* orthorhombic YCu₂Zn₅ in Immm: DFT (r2SCAN) nearest-neighbour Cu–Zn distance 2.41 angstrom, nearest-neighbour Y–Cu distance 2.98 angstrom
* rhombohedral Sb₂Te₂S in R3̄m: r2SCAN+rVV10 shifted to the HSE06 gap theoretical E_onset − Eg 0.38 eV, direct optical absorption onset E_onset at 10 μm⁻¹ 1.27 eV, direct absorption coefficient at 589 nm 69 per μm, ideal solar cell efficiency for a 0.5 μm thick absorber with direct absorption only 10.7 %
* monoclinic Mg₁₇Al₁₁Si in Cm: DFT (r2SCAN) formation energy per atom -0.01 eV/atom
* tetragonal TiPt₅Si in P4/mmm: DFT (r2SCAN) unscreened plasma energy of the conduction electrons 2.89 eV, lowest unscreened intraband plasma energy over electric-field directions 2.79 eV, opaque-surface solar absorptance α_sol 42 %, visible light transmittance of a 10 nm film 11 %, ⟨ε2^inter⟩ (800–2500 nm) 23